Simulation summary

With r²SCAN+U, we obtain for CoHf4(AsO4)6 in R-3 a calculated density of 5.04 g/cm^3 and a ΔE vs. competing phases of 18 meV atom⁻¹.
Calculations on tetragonal Ra2P in I4/mmm, no. 139 with r²SCAN+D4 yield an average volume per atom of 40 Å3/atom.